compound, symmetry, functional, result
PaHTeSe, "R3m, rhombohedral", r²SCAN+rVV10, mean Bader charge (Pa) 2.01 e; mean Bader charge (H) -0.53 e; mean Bader charge (Te) -0.62 e; mean Bader charge (Se) -0.86 e
CaSbO2Br, "P21/m, monoclinic", r²SCAN, mean Bader charge (Ca) 1.60 e; mean Bader charge (Sb) 1.91 e; mean Bader charge (O) -1.36 e; mean Bader charge (Br) -0.79 e
intermetallic FePd8Au2, "C2/m, monoclinic", r²SCAN, mean Bader charge (Fe) 0.90 e; mean Bader charge (Pd) -0.08 e; mean Bader charge (Au) -0.15 e
Y2Mn17C3 (yttrium manganese carbide), "R3, rhombohedral", r²SCAN, mean Bader charge (Y) 1.76 e; mean Bader charge (Mn) 0.09 e; mean Bader charge (C) -1.66 e
Hf2RuRh, Pmma, r²SCAN, mean Bader charge (Hf) 1.58 e; mean Bader charge (Ru) -1.59 e; mean Bader charge (Rh) -1.58 e
V3Co5, Cmmm, r²SCAN, mean Bader charge (V) 1.03 e; mean Bader charge (Co) -0.62 e
MgCN2, "Pnma, orthorhombic", r²SCAN, mean Bader charge (Mg) 1.75 e; mean Bader charge (C) 1.78 e; mean Bader charge (N) -1.76 e
Sr3Al2Si3 (strontium aluminum silicide), "Cmcm, orthorhombic", r²SCAN, mean Bader charge (Sr) 1.31 e; mean Bader charge (Al) 0.87 e; mean Bader charge (Si) -1.89 e
Y3Zn3Ga2, Cmcm, r²SCAN, mean Bader charge (Y) 1.58 e; mean Bader charge (Zn) -0.87 e; mean Bader charge (Ga) -1.06 e
SrC2O2N2, "R3c, rhombohedral", r²SCAN, mean Bader charge (Sr) 1.69 e; mean Bader charge (C) 1.85 e; mean Bader charge (O) -1.34 e; mean Bader charge (N) -1.36 e
Hg2NbCl5 (mercury niobium chloride), "I4mm, tetragonal", r²SCAN+rVV10, mean Bader charge (Hg) 0.23 e; mean Bader charge (Nb) 2.24 e; mean Bader charge (Cl) -0.54 e
La2PdPt4Si3 (lanthanum palladium platinum silicide), "P-4m2, tetragonal", r²SCAN, mean Bader charge (La) 1.69 e; mean Bader charge (Pd) -0.31 e; mean Bader charge (Pt) -1.33 e; mean Bader charge (Si) 0.75 e
La2MgRh5B2 (lanthanum magnesium rhodium boride), "P4/mbm, tetragonal", r²SCAN, mean Bader charge (La) 1.41 e; mean Bader charge (Mg) 1.54 e; mean Bader charge (Rh) -0.81 e; mean Bader charge (B) -0.15 e
intermetallic LaYAu2Ga2, "P-3m1, trigonal", r²SCAN, mean Bader charge (La) 1.63 e; mean Bader charge (Y) 1.76 e; mean Bader charge (Au) -1.50 e; mean Bader charge (Ga) -0.20 e
antiperovskite K3AuO, -, r²SCAN+rVV10, mean Bader charge (K) 0.77 e; mean Bader charge (Au) -0.84 e; mean Bader charge (O) -1.48 e
LiInSn2Cl6 (lithium indium tin chloride), "R3, rhombohedral", r²SCAN+rVV10, mean Bader charge (Li) 0.92 e; mean Bader charge (In) 0.80 e; mean Bader charge (Sn) 1.31 e; mean Bader charge (Cl) -0.72 e
Y5Pt4, Pnma, r²SCAN, mean Bader charge (Y) 1.69 e; mean Bader charge (Pt) -2.12 e
intermetallic RuPt6Zn, "P4/mmm, tetragonal", r²SCAN, mean Bader charge (Ru) 0.62 e; mean Bader charge (Pt) -0.23 e; mean Bader charge (Zn) 0.79 e
ScNbCoRu, F-43m, r²SCAN, mean Bader charge (Sc) 1.51 e; mean Bader charge (Nb) 0.93 e; mean Bader charge (Co) -0.78 e; mean Bader charge (Ru) -1.66 e
NiAuIn4, P4/mmm, r²SCAN, mean Bader charge (Ni) -0.61 e; mean Bader charge (Au) -1.09 e; mean Bader charge (In) 0.43 e
Li2CeCu2S4 (lithium cerium copper sulfide), "C2/m, monoclinic", r²SCAN, mean Bader charge (Li) 0.91 e; mean Bader charge (Ce) 1.88 e; mean Bader charge (Cu) 0.46 e; mean Bader charge (S) -1.16 e
SiBiP, "P3m1, trigonal", r²SCAN+rVV10, mean Bader charge (Si) 1.47 e; mean Bader charge (Bi) 0.11 e; mean Bader charge (P) -1.57 e
C16H12FIO3S, "P-1, triclinic", r²SCAN+rVV10, mean Bader charge (C) 0.06 e; mean Bader charge (H) 0.08 e; mean Bader charge (O) -1.31 e; mean Bader charge (S) 2.70 e; mean Bader charge (I) 0.08 e; mean Bader charge (F) -0.69 e
MnGe6Se8, R-3, r²SCAN+rVV10, mean Bader charge (Mn) 1.17 e; mean Bader charge (Ge) 0.64 e; mean Bader charge (Se) -0.63 e